Simulation summary

1. PtRu<sub>2</sub> (R-3m, #166), (0001) surface: r²SCAN E<sub>surf</sub> 1.3 J m⁻²
2. CuBiCl<sub>4</sub> (P4<sub>1</sub>22, #91), (100) surface: r²SCAN E<sub>surf</sub> 0.2 J m⁻²
3. InTlCl<sub>2</sub> (P2<sub>1</sub>3, #198), (210) surface: r²SCAN+rVV10 E<sub>surf</sub> 0.2 J m⁻²
4. cubic NbBaO<sub>3</sub>, (100) surface: r²SCAN E<sub>surf</sub> 1.3 J m⁻²
5. Mn<sub>2</sub>Dy<sub>2</sub>O<sub>7</sub> pyrochlore, (110) surface: r²SCAN (remark: may be polar) E<sub>surf</sub> 1.6 J m⁻²
6. W<sub>35</sub>C<sub>37</sub> (Amm2, #38), (111) surface: r²SCAN E<sub>surf</sub> 3.7 J m⁻²
7. Al<sub>2</sub>O (P-3m1, #164), (01-12) surface: r²SCAN+rVV10 E<sub>surf</sub> 1.2 J m⁻²
8. PdBa<sub>2</sub>O<sub>2</sub>N (Immm, #71), (001) surface: r²SCAN E<sub>surf</sub> 0.5 J m⁻²
9. WSi (P2<sub>1</sub>3, #198), (110) surface: r²SCAN E<sub>surf</sub> 2.3 J m⁻²
10. Pt<sub>4</sub>Ir<sub>4</sub>Rb<sub>4</sub>Ge<sub>3</sub>SiAs<sub>4</sub> (P4mm, #99), (001) surface: r²SCAN E<sub>surf</sub> 0.3 J m⁻²
11. MgBiLiO<sub>4</sub> (P4<sub>1</sub>22, #91), (110) surface: r²SCAN+rVV10 E<sub>surf</sub> 1.1 J m⁻²
12. Al<sub>3</sub>Pa (Pm-3m, #221), (100) surface: r²SCAN E<sub>surf</sub> 1.6 J m⁻²
13. AlZr<sub>2</sub>Si<sub>3</sub> (Amm2, #38), (111) surface: r²SCAN E<sub>surf</sub> 1.6 J m⁻²
14. TaW4Pt7 (C2), (131) surface: r²SCAN E<sub>surf</sub> 2.4 J m⁻²
15. InSc<sub>2</sub>S<sub>4</sub> (Fd-3m, #227), (310) surface: r²SCAN E<sub>surf</sub> 0.5 J m⁻²
16. InI (Cmcm, #63), (150) surface: r²SCAN+rVV10 E<sub>surf</sub> 0.3 J m⁻²